Calculated properties

We ran HSE06 on r2SCAN geometries on an O atom (bonded to 2 In and 1 Ga; 2.49 Å from the defect) at an O vacancy holding two H (charge +2; as one H on metal and a hydroxyl; the missing O was bonded to 3 In and 1 Zn; nearest metals In at 2.1 Å, In at 2.1 Å, In at 2.6 Å, Zn at 2.7 Å and Ga at 3.2 Å) in amorphous InGaZnO₄ cooled from the melt at 3 K/ps (remark: such values missed their lab check; a learned potential made the glass) and found that its ¹⁷O quadrupolar coupling constant C_Q is 5.91 MHz.

When the gas-phase reaction Mo(CO)5 + SiH3OH → MoH(OSiH3)(CO)5 (second reactant: a molecular model of a lone silanol, in its smallest model; surface modeled: silica) is calculated with ωB97X-D3(BJ), the Hirshfeld partial charge on Mo in the reaction product is 0.33 e.

We ran DFT-PBEsol on the Σ75 (7-51)[11-2] symmetric tilt grain boundary in fcc Al (remark: not checked against measurements) and found that its W_sep is 1.93 J/m2.

When the (10-15)[1-210] symmetric tilt grain boundary in hcp Zr is calculated with DFT-r2SCAN, the minimum Zr–Zr separation is 2.76 angstrom.

When one N2 molecule in SiO₂ (amorphous, low density) (bottleneck geometry for a single cell: centre to nearest atom of the empty glass 2.66 Å, shortest guest–glass separation N···O 2.74 Å) is calculated with rev-vdW-DF2 on r2SCAN+rVV10 geometries (remark: not checked against measurements; the glass is a bond-switching model; what the saddle joins is unconfirmed; the barrier is only a lower bound for its path; one of the path's saddles is unconfirmed, so the barrier may be too low), the permeation barrier (highest point on the lowest-barrier path through the glass, relative to the free gas) is -0.05 eV and the migration barrier from the lowest-energy site to the highest saddle point on the most favorable path through the glass is 0.20 eV.

We ran HISS on an N vacancy near the interface of Si₃N₄ on the polar faces of GaN (a-Si₃N₄/GaN(0001) Ga-face, interface 1, 5.5 Å into the a-Si₃N₄, site bonded to 3 Si) (remark: one site in one model; shallow levels aren't counted; includes a wider rearrangement of the stack; the defect moves or rebonds away from this site) and found that its equilibrium charge state with E_F = E_VBM of GaN is 1 e and its stable charge state for the Fermi level at the GaN conduction band minimum is -1 e.

When SiH₃⁻ formation from Se(SiH₃)₂ by gas-phase DEA with loss of neutral Se(SiH₃) is calculated with r2SCAN-D4//ωB97X-D3(BJ) (remark: not checked against measurements), the 0 K thermochemical limit for the reaction is 1.85 eV.

When N_O in amorphous In-Ga-Zn-O (In:Ga:Zn = 3:2:1) (at an O position whose bonds measured 1.88 and 1.89 Å to Ga and 2.25 and 2.29 Å to In before the defect was created) is calculated with DD-PBE0 (remark: a learned potential made the glass; not checked against measurements, and a related check on crystals missed; a single hole may be bound too weakly; one site in one model), the charge-state transition level (1+/0) under the CBM is 1.03 eV, the charge-state transition level (0/1−) under the CBM is 1.38 eV, the charge-state transition level (1+/0) referenced to the VBM is 2.21 eV and the charge-state transition level (0/1−) referenced to the VBM is 1.86 eV.